Relaxed structures from a DFT study of Sn on Si's site near the interface of SiO2 on Si3N4

They can include metastable forms and reference structures, such as a clean host or a free molecule. Learned potentials proposed many of the starting structures, and made any amorphous part.

A periodic cell (H22N162O150Si193Sn), relaxed in HSE06:
528
Lattice="11.3 11.3 0 -11.3 11.3 0 0.0291 0.0511 25.4063" pbc="T T T"
Si 1.04 8.005 0.002
O 8.467 8.906 0.071
O -5.001 10.149 0.132
Si -4.44 8.627 0.236
O 6.331 10.182 0.158
O -2.254 5.888 0.339
Si 6.921 8.674 0.279
Si -8.077 9.733 0.303
Si 3.223 9.775 0.315
O -0.818 10.604 0.332
O 10.559 10.609 0.33
N 1.827 6.583 0.36
N -0.588 7.901 0.44
O -2.284 17.215 0.364
N 1.81 17.768 0.354
N -0.557 19.171 0.446
Si -1.67 2.231 0.686
O 4.968 5.933 0.713
Si -1.658 13.562 0.703
N -7.093 8.371 0.8
N 4.223 8.433 0.821
O 5.008 17.223 0.787
O -0.205 2.909 0.895
N 1.678 9.335 0.884
N 1.694 20.561 0.884
Si 1.143 1.956 1.022
O -0.209 14.259 0.952
N -7.516 11.146 1.085
N 3.792 11.183 1.101
Si 1.159 13.334 1.071
Si -5.196 16.12 1.063
Si 6.14 16.102 1.085
Si 3.483 3.784 1.217
N -2.978 3.096 1.304
Si -5.785 10.918 1.282
Si 5.521 10.94 1.297
N -2.993 14.408 1.288
Si 3.489 15.139 1.339
Si -1.274 6.622 1.399
Si -1.281 17.925 1.415
N -5.027 12.346 1.618
N 6.278 12.364 1.637
O -8.752 13.805 1.585
O 2.562 13.852 1.689
N -6.214 14.827 1.713
N 5.099 14.829 1.739
N -4.666 7.969 1.825
N 6.63 7.985 1.842
N -2.031 12.188 1.843
N 9.263 12.158 1.833
Si 1.553 6.146 1.939
Si -0.678 11.14 1.892
Si 10.628 11.127 1.9
N -0.072 5.519 1.988
N -0.089 16.817 2.008
Si 1.532 17.437 1.976
Si -3.523 12.913 2.076
Si 7.788 12.907 2.095
N 0.679 0.875 2.234
N 2.722 4.93 2.246
N 0.681 12.193 2.224
N 2.723 16.27 2.348
N -4.168 5.291 2.421
Si -6.26 8.421 2.369
Si 5.047 8.459 2.388
N -4.204 16.601 2.411
Si 1.316 9.216 2.581
Si 1.313 20.494 2.577
Si -5.784 13.475 2.709
Si 5.533 13.478 2.741
Si -3.242 3.906 2.804
N -6.09 10.06 2.796
N 5.221 10.094 2.818
Si -3.273 15.213 2.791
Si -3.893 6.93 2.946
N -2.138 7.109 2.889
H -1.015 9.063 2.948
N -0.309 9.784 2.86
Si -7.54 11.024 2.879
Si 3.767 11.049 2.895
N -2.149 18.41 2.899
H -1.022 20.344 2.947
N -0.313 21.063 2.859
Si -3.905 18.231 2.953
N 1.494 7.558 3.066
N 1.482 18.846 3.083
Si -0.295 4.625 3.442
N -4.229 13.866 3.404
N 7.093 13.867 3.425
H 3.595 6.969 3.473
N -8.911 10.187 3.512
N 2.397 10.201 3.519
Si -0.32 15.924 3.458
H 3.621 18.202 3.469
N -6.995 12.573 3.616
N 4.316 12.59 3.646
N 0.9 3.426 3.711
N -1.786 3.858 3.736
N -6.89 7.49 3.682
N 4.411 7.517 3.686
N 0.876 14.731 3.747
N -1.815 15.16 3.73
Si 0.716 1.701 3.825
Si 2.414 4.234 3.78
Si 0.711 13.001 3.835
Si 2.38 15.544 3.857
H -1.562 1.888 4.106
H -1.571 13.173 4.094
N -0.827 1.295 4.454
Si -1.633 6.716 4.526
N -0.832 12.59 4.453
Si -1.647 18.018 4.534
N -0.125 5.999 4.633
N -4.47 7.379 4.572
N 6.824 7.382 4.578
N -0.14 17.301 4.645
N 2.437 5.664 4.667
Si 1.359 6.915 4.699
N 2.414 16.971 4.737
Si 1.343 18.221 4.728
N -9.335 12.445 4.901
N 1.963 12.448 4.908
N 3.447 3.525 4.954
N 3.428 14.831 5.005
N -2.854 5.557 5.104
Si -9.405 10.721 5.097
Si 1.897 10.724 5.103
Si -7.771 13.164 5.09
Si 3.526 13.169 5.115
N -2.868 16.856 5.109
Si -6.053 7.206 5.152
Si 5.242 7.211 5.153
H -3.889 13.764 5.196
H 7.427 13.773 5.202
Si -2.275 15.321 5.449
Si -2.255 4.026 5.453
N 0.329 10.416 5.673
N 0.328 21.716 5.671
N -2.03 7.779 5.836
Si -1.016 11.611 5.779
Si 10.285 11.612 5.779
N -2.039 19.078 5.845
Si 3.307 4.984 5.918
Si -3.509 6.849 5.912
Si -3.518 18.149 5.919
N 4.863 5.668 6.007
N -3.24 14.01 5.952
N 8.073 14.019 5.961
Si 3.31 16.294 5.964
N 4.872 16.966 6.015
N 1.876 7.68 6.192
N -8.229 10.142 6.237
N 3.068 10.14 6.246
N 1.859 18.998 6.215
N -2.377 10.681 6.269
N 8.922 10.682 6.271
H -0.436 5.001 6.367
H -5.75 10.67 6.421
H 5.55 10.668 6.427
H -0.456 16.299 6.359
N -6.235 8.273 6.548
N 5.065 8.275 6.55
N -1.129 15.599 6.646
N -1.117 4.309 6.654
N -7.123 12.836 6.673
N 4.178 12.832 6.689
Si -7.943 8.523 6.794
Si 3.358 8.518 6.791
Si -2.004 9.083 6.885
Si -2.008 20.384 6.89
Si -7.022 11.134 6.965
Si 4.278 11.129 6.974
N -0.57 0.848 7.32
N 2.28 5.156 7.336
N -0.57 12.149 7.319
N -4.293 6.554 7.386
Si 0.354 10.639 7.379
N 2.287 16.472 7.376
Si -5.515 16.571 7.42
Si 5.798 16.571 7.425
N -4.304 17.853 7.391
Si 0.353 21.936 7.377
Si -3.832 13.789 7.543
Si 7.474 13.79 7.548
N -5.237 14.844 7.641
N 6.067 14.842 7.648
Si 1.838 6.78 7.722
N -3.605 9.159 7.728
N 7.692 9.161 7.732
Si -3.32 10.894 7.741
Si 7.979 10.895 7.743
Si 1.835 18.094 7.743
Si -4.971 8.133 7.841
Si 6.325 8.134 7.844
N -0.54 9.281 7.943
N -4.504 12.169 7.91
N 6.798 12.171 7.915
N -0.543 20.581 7.947
N -9.669 11.505 8.138
N 1.63 11.508 8.141
Si -6.621 13.846 8.078
Si 4.681 13.847 8.088
Si -1.041 3.793 8.242
Si -1.045 15.093 8.237
N 0.591 3.154 8.269
N 3.167 7.681 8.316
N 0.589 14.457 8.267
N 3.172 18.993 8.324
Si 0.534 1.491 8.41
Si 0.533 12.794 8.41
N -2.367 2.714 8.505
N -2.372 14.014 8.499
Si 1.965 4.063 8.611
Si 1.961 15.363 8.629
N -7.087 10.846 8.693
N 4.214 10.843 8.701
N 4.9 5.539 8.84
N 4.912 16.843 8.843
N 0.59 6.945 8.922
N -8.03 14.385 8.873
N 3.27 14.388 8.881
N 0.59 18.251 8.941
N -2.424 11.161 9.181
N 8.878 11.158 9.182
Si -5.637 11.67 9.228
Si 5.664 11.67 9.233
Si 0.245 8.597 9.288
Si 0.239 19.904 9.297
Si 4.3 7.012 9.434
Si -8.707 10.968 9.428
Si 2.592 10.968 9.43
Si 4.305 18.315 9.435
N -5.675 8.145 9.456
N 5.618 8.144 9.456
N -1.073 4.859 9.584
Si -1.892 12.757 9.574
Si 9.411 12.754 9.576
N -1.075 16.158 9.581
H -6.022 16.281 9.595
H 5.284 16.284 9.601
N -6.204 13.158 9.7
N 5.095 13.157 9.708
N 1.694 9.543 9.857
N 1.69 20.848 9.862
N -0.21 1.263 9.968
N -0.213 12.568 9.967
H -1.91 4.815 10.144
N 1.722 4.838 10.143
H -1.928 16.143 10.118
Si 0.255 5.741 10.189
N 1.71 16.129 10.162
Si 0.249 17.039 10.198
N -4.833 10.649 10.29
N 6.469 10.645 10.292
Si -7.735 13.595 10.407
Si 3.563 13.594 10.412
Si -3.248 11.18 10.67
Si 8.054 11.175 10.671
N -8.891 12.293 10.662
N 2.406 12.292 10.665
Si -5.425 9.137 10.835
Si 5.874 9.133 10.835
N -0.391 8.672 10.88
N -0.395 19.979 10.89
N 3.874 6.488 11.03
H -2.499 7.033 11.035
N -2.859 12.876 10.97
N 8.444 12.871 10.973
N 3.867 17.789 11.026
H -2.496 18.332 11.026
Si 2.934 5.019 11.338
Si 2.929 16.32 11.346
Si 0.654 0.857 11.367
Si 0.649 12.157 11.367
Si 1.175 9.206 11.454
Si 1.174 20.51 11.459
N -7.632 14.771 11.707
N 3.665 14.772 11.709
N -0.125 6.248 11.828
Si -1.323 7.532 11.76
N -0.128 17.55 11.835
Si -1.327 18.831 11.762
O -4.243 8.745 11.912
O 7.056 8.736 11.912
N -6.82 9.165 11.905
N 4.48 9.161 11.907
N -2.592 10.76 12.226
N 8.709 10.753 12.226
Si -7.532 7.633 12.309
Si 3.77 7.63 12.314
N -10.349 10.674 12.269
N 0.946 10.671 12.264
N 2.043 8.012 12.39
N 2.042 19.315 12.393
Si -2.219 12.472 12.482
Si 9.086 12.466 12.484
N -0.51 1.59 12.593
N -0.514 12.891 12.593
O 2.237 5.413 12.765
O 2.238 16.719 12.775
Si 1.159 6.612 12.921
O 5.595 16.032 12.939
Si 1.157 17.916 12.927
Si -3.856 9.936 12.993
Si 7.445 9.928 12.992
N -5.206 11.057 13.024
N 6.095 11.052 13.024
O -5.706 16.025 12.966
N -1.687 8.157 13.314
Si -6.679 10.234 13.305
Si 4.618 10.233 13.302
Si -6.79 14.822 13.261
Si 4.521 14.825 13.252
N -1.705 19.449 13.313
H -1.117 8.97 13.517
O -8.027 11.112 13.506
O 3.268 11.112 13.501
H -1.133 20.261 13.521
O -5.908 13.527 13.594
O 5.407 13.532 13.58
N -6.643 7.051 13.748
O -3.267 12.946 13.656
O 8.04 12.938 13.658
N 4.648 7.048 13.761
Si -9.588 10.746 13.787
Si 1.707 10.742 13.782
Si -5.292 5.959 13.91
O -3.846 6.749 13.882
Si -4.792 12.442 13.946
Si 6.511 12.439 13.941
Si -5.311 17.248 13.948
O -3.859 18.027 13.93
Si 0.113 1.88 14.135
Si 0.11 13.177 14.136
O 1.153 3.103 14.227
O 1.157 14.395 14.222
O 0.844 6.879 14.501
Si -2.889 7.936 14.512
O 0.838 18.19 14.505
Si -2.896 19.229 14.522
O 3.577 3.719 14.619
N -3.727 9.439 14.643
N 7.568 9.432 14.641
O -10.348 11.88 14.61
O 0.942 11.871 14.608
O 3.588 15.011 14.612
O 1.512 9.426 14.667
O 1.513 20.732 14.674
N -6.444 9.544 14.89
N 4.848 9.544 14.886
O -1.058 2.122 15.199
Si -6.78 7.918 15.237
Si 4.513 7.921 15.247
O -1.062 13.422 15.2
O -5.098 5.163 15.319
Si 2.226 3.294 15.439
Si 1.527 8.022 15.446
Si 2.234 14.589 15.43
O -5.156 16.457 15.369
O -4.897 11.828 15.459
O 6.398 11.828 15.454
Si 1.532 19.327 15.451
Si -5.011 10.191 15.624
Si 6.285 10.19 15.613
O 3.044 7.639 15.835
O 3.05 18.934 15.82
O -2.196 7.752 15.958
O -2.178 19.062 15.958
O -5.672 7.397 16.328
O 5.621 7.406 16.343
O -8.898 13.184 16.274
O 2.392 13.176 16.265
O 1.528 4.377 16.483
O 1.554 15.687 16.464
Si -4.975 5.967 16.711
Si -4.98 17.281 16.745
Si -1.067 1.974 16.799
O -0.81 5.794 16.84
Si -1.066 13.289 16.803
O -0.789 17.093 16.831
O 0.806 8.238 16.866
O 0.825 19.545 16.878
Si -2.013 6.791 17.24
O -5.151 9.976 17.238
O 6.144 9.961 17.221
O 8.742 12.841 17.162
O -2.571 12.919 17.185
Si -1.994 18.088 17.231
O 0.078 0.955 17.287
O -3.488 6.102 17.343
O 0.061 12.244 17.28
O -3.471 17.4 17.321
Si 0.196 4.666 17.408
Si -9.618 12.195 17.395
Si 1.669 12.186 17.386
Si 0.23 15.974 17.4
O -0.723 3.358 17.518
O -9.335 10.576 17.504
O 1.953 10.562 17.498
O -0.682 14.663 17.514
O 5.464 16.414 17.735
O -5.805 16.485 17.848
Si 1.198 9.235 18.094
Si 1.217 20.546 18.105
O -6.636 14.104 18.358
O 4.668 14.085 18.379
Si 7.958 13.069 18.544
Si -5.462 10.779 18.619
Si 5.817 10.756 18.598
Si -3.343 13.118 18.578
O 7.264 14.532 18.59
O -1.651 7.511 18.662
O -0.221 9.691 18.729
O -4.463 12.01 18.704
O 6.818 11.985 18.696
O 2.25 12.856 18.744
O -4.058 14.571 18.684
Si 5.792 15.199 18.731
O -1.638 18.799 18.655
O -0.207 20.983 18.746
O -6.913 11.477 18.781
O 4.367 11.453 18.753
O -9.04 12.865 18.758
Si -5.541 15.217 18.795
O 0.547 5.094 18.916
O 0.593 16.392 18.902
Si 3.817 12.932 19.134
Si -7.473 12.956 19.14
O 2.045 8.345 19.189
O 2.095 19.689 19.191
Si -1.332 20.132 19.545
Si -1.329 8.843 19.551
O -2.262 12.808 19.727
O 9.029 12.757 19.702
O -2.741 9.577 19.785
O 8.545 9.559 19.752
O -5.262 9.842 19.932
O 6.011 9.797 19.895
O 5.733 15.92 20.167
O 3.836 17.867 20.228
O 3.794 6.554 20.298
O -5.725 15.832 20.275
Si 0.694 4.93 20.511
Si 2.449 7.459 20.502
Si 0.74 16.265 20.503
Si 2.501 18.769 20.483
O 1.823 3.788 20.7
O 3.917 13.395 20.676
O -7.359 13.456 20.677
O 1.844 15.106 20.728
Si 7.341 9.802 20.823
Si -3.933 9.836 20.865
O 1.313 17.735 20.927
O 1.285 6.393 20.983
O -0.688 8.753 21.054
Si 4.84 16.904 21.084
O -0.728 20.031 21.06
Si 4.771 5.596 21.18
Si 8.9 12.254 21.235
O -0.668 4.454 21.299
Si -2.343 12.292 21.256
O -0.643 15.836 21.292
Si 3.069 3.205 21.534
O -3.642 11.32 21.506
O 7.601 11.284 21.469
Si 3.135 14.532 21.512
O 10.165 11.327 21.618
O -1.073 11.364 21.605
O 2.808 8.485 21.707
O 2.857 19.768 21.718
O -5.496 6.515 21.978
O 5.813 6.463 22.026
O -4.027 8.692 22.007
O 7.252 8.659 21.964
O 8.826 13.683 22.002
O 3.999 15.829 21.962
O 3.832 4.572 22.102
Si -0.471 9.968 22.142
O -2.34 13.705 22.051
Si -0.501 21.241 22.147
Si -1.318 3.447 22.445
O 1.098 10.296 22.392
O 1.078 21.557 22.37
Si -1.252 14.845 22.468
O -8.748 13.624 22.757
O 2.663 13.753 22.82
O -0.164 2.401 22.895
Si -4.477 7.38 22.875
Si 6.834 7.383 22.888
Si -9.135 9.214 22.964
Si 2.173 9.242 22.977
O -0.008 13.976 22.999
O -3.201 6.452 23.272
O -3.18 17.771 23.269
O -1.182 9.473 23.5
O -1.187 20.746 23.519
Si 1.243 2.669 23.617
O -1.978 4.263 23.686
O 1.119 4.313 23.704
Si 1.411 14.234 23.687
O -1.956 15.62 23.706
O 1.266 8.167 23.799
O 1.459 15.911 23.757
O 1.273 19.445 23.8
O 3.841 6.859 23.859
O 3.679 17.837 24.008
O -8.098 9.838 24.056
O 3.203 9.874 24.067
Sn 2.522 5.504 24.254
Si -2.95 5.33 24.431
N -5.182 7.776 24.385
N 6.216 7.827 24.422
Si -2.955 16.661 24.442
Si 2.547 16.796 24.589
H -1.744 13.122 24.74
H 9.492 13.089 24.73
O 1.394 1.659 24.872
O 1.505 13.187 24.919
O 3.475 4.021 25.042
O -4.363 4.754 25.027
O -4.371 16.074 25.016
Si -6.589 7.161 25.129
Si 4.768 7.264 25.132
Si -1.358 9.286 25.091
Si -1.299 20.589 25.118
O 3.362 15.533 25.196
O -2.871 8.888 25.341
Si 1.093 19.285 25.392
